First-principles data

ZrCrN in P4/nmm, No. 129 by HISS (remark: without LO-TO splitting) -> highest-frequency Γ mode without LO–TO splitting 567 cm^-1
rhombohedral BiAlO3 in R3c by GGA-PBEsol (remark: without LO-TO splitting) -> highest-frequency Γ mode without LO–TO splitting 718 cm^-1
SrCa2S3 in P-3m1, No. 164 by MACE-MPA-0+D3(BJ) (machine-learned potential) (remark: without LO-TO splitting) -> highest-frequency Γ mode without LO–TO splitting 313 cm^-1
CsGaSe2 in C2/c, at 1.5 GPa by GGA-PBEsol (remark: without LO-TO splitting) -> highest-frequency Γ mode without LO–TO splitting 289 cm^-1
As4SiS8 in F-43m, No. 216 by r2SCAN+D4 (remark: without LO-TO splitting) -> highest-frequency Γ mode without LO–TO splitting 477 cm^-1
Ga7P3AsSb3 in R3m, No. 160 by r2SCAN meta-GGA (remark: without LO-TO splitting) -> highest-frequency Γ mode without LO–TO splitting 361 cm^-1
Si4GeSn3 in Pmm2, at 2 GPa by GGA-PBEsol (remark: without LO-TO splitting) -> highest-frequency Γ mode without LO–TO splitting 445 cm^-1
InGa5Bi6 in P3m1 by optPBE-vdW (remark: doubtful: differences from other cells or methods may come from unequal k-meshes, smearings or other settings; without LO-TO splitting) -> highest-frequency Γ mode without LO–TO splitting 165 cm^-1
MgCdSnS3 in P3m1, No. 156, ε_biax = +1% in the (11-20) plane by HSE06 hybrid DFT (remark: without LO-TO splitting) -> highest-frequency Γ mode without LO–TO splitting 298 cm^-1
Ga2Sc2AlN5 in R3m, No. 160 by r2SCAN meta-GGA (remark: without LO-TO splitting) -> highest-frequency Γ mode without LO–TO splitting 735 cm^-1
Hg3SSe2 in C2/c, No. 15 by r2SCAN meta-GGA (remark: without LO-TO splitting) -> highest-frequency Γ mode without LO–TO splitting 332 cm^-1
RaSrSeTe in R3m, No. 160 by PET-MAD-S 1.6 (machine-learned potential) (remark: without LO-TO splitting) -> highest-frequency Γ mode without LO–TO splitting 132 cm^-1
Cs2MoF5 in P4/mmm, +1.5% biaxial strain in the (001) plane by HSE06 hybrid DFT (remark: not the ground state; without LO-TO splitting) -> highest-frequency Γ mode without LO–TO splitting 503 cm^-1
Ba2Bi3 in Immm, No. 71, ε_biax = -2% in the (001) plane by r2SCAN meta-GGA (remark: without LO-TO splitting) -> highest-frequency Γ mode without LO–TO splitting 112 cm^-1
CrMo3Ru2 in R-3m, -2.4% biaxial strain in the (11-20) plane by MACE-MPA-0 (machine-learned potential) (remark: without LO-TO splitting) -> highest-frequency Γ mode without LO–TO splitting 266 cm^-1
indium(I) oxide (In2O) in P63mc, No. 186, in the unit cell of Sc2O by GGA-PBEsol (remark: without LO-TO splitting) -> highest-frequency Γ mode without LO–TO splitting 232 cm^-1
MgCdInBi in Pmmm, No. 47, -2.4% strain along [001], no Poisson relaxation by vdW-DF-C09 (remark: doubtful: the differences between the cells may be largely numerical noise or rounding; without LO-TO splitting) -> highest-frequency Γ mode without LO–TO splitting 197 cm^-1
Ge3Si2C in P3m1, No. 156 by DFT-LDA (remark: without LO-TO splitting) -> highest-frequency Γ mode without LO–TO splitting 762 cm^-1
LaScPt2Zn in I-4m2, No. 119, ε_biax = +1.5% in the (001) plane by r2SCAN meta-GGA (remark: without LO-TO splitting) -> highest-frequency Γ mode without LO–TO splitting 243 cm^-1
CSe in P213, No. 198 by vdW-DF-C09 (remark: without LO-TO splitting) -> highest-frequency Γ mode without LO–TO splitting 780 cm^-1
ScGaAl2N4 in Cmmm, at 12 GPa by GGA-PBEsol (remark: without LO-TO splitting) -> highest-frequency Γ mode without LO–TO splitting 778 cm^-1
K4NiP2S8 in P-1, No. 2 by MACE-MPA-0+D3(BJ) (machine-learned potential) (remark: without LO-TO splitting) -> highest-frequency Γ mode without LO–TO splitting 569 cm^-1
NbAu3 in P4/mmm by PET-MAD-S 1.6 (machine-learned potential) (remark: without LO-TO splitting) -> highest-frequency Γ mode without LO–TO splitting 190 cm^-1
B4P2BiSb in P-4m2 by GGA-PBEsol (remark: without LO-TO splitting) -> highest-frequency Γ mode without LO–TO splitting 700 cm^-1
AgInAt4 in I-4, No. 82, ε_biax = +1.6% in the (001) plane by GGA-PBEsol (remark: without LO-TO splitting) -> highest-frequency Γ mode without LO–TO splitting 151 cm^-1
Cd2Pb2STe3 in P3m1 by PET-MAD-S 1.6 (machine-learned potential) (remark: without LO-TO splitting) -> highest-frequency Γ mode without LO–TO splitting 239 cm^-1
SrAlGaSe4 in Ama2, No. 40, in the unit cell of BaAlGaSe4 by GGA-PBEsol (remark: without LO-TO splitting) -> highest-frequency Γ mode without LO–TO splitting 378 cm^-1
RbO2Cl in Cmcm, No. 63, ε_biax = -0.5% in the (001) plane by GGA-PBEsol (remark: without LO-TO splitting) -> highest-frequency Γ mode without LO–TO splitting 822 cm^-1
vacancy-ordered double perovskite cesium hexabromotitanate by r2SCAN meta-GGA (remark: without LO-TO splitting) -> highest-frequency Γ mode without LO–TO splitting 254 cm^-1
Cr3Ru in Immm, No. 71 by HSE06 hybrid DFT (remark: without LO-TO splitting) -> highest-frequency Γ mode without LO–TO splitting 334 cm^-1
Mg5HgO6 in C2/m, No. 12 by r2SCAN meta-GGA (remark: without LO-TO splitting) -> highest-frequency Γ mode without LO–TO splitting 587 cm^-1
Ag2HgGeSe2Te2 in Fmm2, No. 42, uniaxial strain ε = +3% along [100] by SG4 (remark: without LO-TO splitting) -> highest-frequency Γ mode without LO–TO splitting 235 cm^-1